Calculated properties

Calculations on Si7C [Cm, monoclinic] with r²SCAN yield a lattice parameter a of 13.64 Å, a b-axis lattice constant of 3.630 Å, a c lattice constant of 12.61 Å and a β (conventional cell) of 117.3 °.
Calculations on MgZn3O4 [C2/m, monoclinic] with r²SCAN yield a lattice parameter a of 11.03 Å, a b-axis lattice constant of 6.511 Å, a c lattice constant of 5.520 Å and a β (conventional cell) of 90.07 °.
Calculations on a Cd atom occupying an Al lattice site (Cd_Al) (next to 10 Al and 2 Si) in Al8Si [I4/mmm, tetragonal] (1 out of 64) with r²SCAN yield a lattice parameter a of 8.472 Å, a c lattice constant of 3.952 Å, an average of the 12 shortest interatomic distances from the doping site of 2.884 Å and a ΔV_atom/V_atom of 0.694 %.
Calculations on Hg substituting for Cd in CdZnGeO4 [Cmcm] (1 in 4) with HSE06 yield a lattice parameter a of 6.077 Å, a b-axis lattice constant of 9.244 Å, a c lattice constant of 6.326 Å, an average of the 6 shortest interatomic distances from the doping site of 2.358 Å and a ΔV_atom/V_atom of 1.106 %.
With r²SCAN, we obtain for a Sn atom occupying an In lattice site (Sn_In) in Y3IrPdAgIn3 [P3, trigonal] (1 out of 9) a lattice parameter a of 7.804 Å, a c lattice constant of 3.758 Å, an average of the 4 shortest interatomic distances from the doping site of 2.843 Å and a ΔV_atom/V_atom of -0.093 %.
With PBEsol, we obtain for CsCl-type FeAl a lattice parameter a of 2.856 Å. As measured, FeAl (Pm-3m) has a = 2.9 Å (CsCl type).
With r²SCAN, we obtain for Mn6Ge2P [P-62m, hexagonal] a lattice parameter a of 6.392 Å and a c lattice constant of 3.394 Å.
With r²SCAN, we obtain for Ga substituting for Mg in MgLa2SiO6 [R-3] (1 in 7) a lattice parameter a of 5.386 Å, a c lattice constant of 13.16 Å, an average of the 6 shortest interatomic distances from the doping site of 1.968 Å and a ΔV_atom/V_atom of -0.338 %.
With r2SCAN+D3(BJ), we obtain for Ta3Re3S11Cl [P1] (close pair) a lattice parameter a of 7.846 Å, a b-axis lattice constant of 9.253 Å, a c lattice constant of 10.40 Å and a closest separation of the Cl atom pair of 3.216 Å.
With HSE06, we obtain for Zn2CrAl3O8 [R-3m, rhombohedral] a lattice parameter a of 5.729 Å and a c lattice constant of 14.25 Å.
Calculations on Bi substituting for Te (site 2 of 2) in Ge7S2Se3Te2 [Cm] (1 in 6) with r²SCAN yield a lattice parameter a of 7.914 Å, a b-axis lattice constant of 3.916 Å, a c lattice constant of 22.57 Å, an average of the 6 shortest interatomic distances from the doping site of 3.001 Å and a ΔV_atom/V_atom of 1.397 %.
Calculations on CdSn7O8 [Amm2, orthorhombic] with r2SCAN+D3(BJ) yield a lattice parameter a of 3.773 Å, a b-axis lattice constant of 7.636 Å and a c lattice constant of 18.98 Å.
Calculations on Ga5N2PAs2 [R3m] with PBEsol yield a lattice parameter a of 3.646 Å, a c lattice constant of 45.23 Å, a ρ_calc of 5.333 g/cm^3, an average nearest-neighbor distance of 2.151 Å and a shortest nearest-neighbor distance of 1.936 Å.
Calculations on Cu2SiSe3 [Cmc21] with HSE06 yield a lattice parameter a of 11.64 Å, a b-axis lattice constant of 6.773 Å, a c lattice constant of 6.403 Å, a ρ_calc of 5.161 g/cm^3, an average nearest-neighbor distance of 2.314 Å and a mean bond length at the Si site for 4-fold coordination of 2.304 Å. Experimentally, Cu2SiSe3 (β, monoclinic, Cc) has a density of 5.237 g/cm³ (X-ray density).
Calculations on a Sb atom occupying a Se lattice site (Sb_Se) (site 4 of 4) in YSeF [P21/m, monoclinic] (1 out of 16) with r²SCAN yield a lattice parameter a of 10.05 Å, a b-axis lattice constant of 4.086 Å, a c lattice constant of 13.04 Å, an average of the 5 shortest interatomic distances from the doping site of 3.089 Å and a ΔV_atom/V_atom of 1.072 %.
With r²SCAN, we obtain for an Au atom occupying an In lattice site (Au_In) in 3R-AgInO2 (1 out of 7) a lattice parameter a of 3.292 Å, a c lattice constant of 18.97 Å, an average of the 6 shortest interatomic distances from the doping site of 2.220 Å and a ΔV_atom/V_atom of 0.196 %.
With HSE06, we obtain for an As atom occupying a Si lattice site (As_Si) in wurtz-stannite Cu2ZnSiS4 (1 out of 4) a lattice parameter a of 7.413 Å, a b-axis lattice constant of 6.513 Å, a c lattice constant of 6.181 Å, an average of the 4 shortest interatomic distances from the doping site of 2.339 Å and a ΔV_atom/V_atom of 1.781 %.
With r²SCAN, we obtain for a P atom occupying a Se lattice site (P_Se) (site 2 of 4) in Zn7S3Se4 [R3m, rhombohedral] (1 out of 12) a lattice parameter a of 3.907 Å, a c lattice constant of 67.34 Å, an average of the 4 shortest interatomic distances from the doping site of 2.301 Å and a ΔV_atom/V_atom of -0.701 %.
Calculations on Ni7Cu2 [P-62m, hexagonal] with r²SCAN yield a lattice parameter a of 6.815 Å and a c lattice constant of 2.422 Å.
Calculations on Hf7TiC8 [C2/m, monoclinic] with r²SCAN yield a lattice parameter a of 11.29 Å, a b-axis lattice constant of 6.518 Å and a c lattice constant of 5.641 Å.
With PBEsol, we obtain for PdNi4 [C2/m] a lattice parameter a of 8.342 Å, a b-axis lattice constant of 2.552 Å, a c lattice constant of 6.164 Å, a ρ_calc of 10.02 g/cm^3, an average nearest-neighbor distance of 2.441 Å and a β (conventional cell) of 120.5 °.
Calculations on a Na atom occupying a Ti lattice site (Na_Ti) in ZrTiTe4 [P2/m, monoclinic] (1 out of 4) with r2SCAN+D3(BJ) yield a lattice parameter a of 6.557 Å, a b-axis lattice constant of 3.947 Å, a c lattice constant of 6.813 Å, an average of the 6 shortest interatomic distances from the doping site of 3.034 Å and a ΔV_atom/V_atom of 1.702 %.
With r²SCAN, we obtain for CoCu2Al4 [R-3m, rhombohedral] a lattice parameter a of 2.750 Å, a c lattice constant of 42.77 Å, a ρ_calc of 5.228 g/cm^3, an average nearest-neighbor distance of 2.520 Å and a shortest nearest-neighbor distance of 2.464 Å.
With r2SCAN+D3(BJ), we obtain for Hf2TaSe3Te3 [P1, triclinic] a lattice parameter a of 3.760 Å, a b-axis lattice constant of 7.602 Å, a c lattice constant of 9.306 Å, a ρ_calc of 7.896 g/cm^3, an average nearest-neighbor distance of 2.694 Å and a mean bond length at the Ta site for 6-fold coordination of 2.709 Å.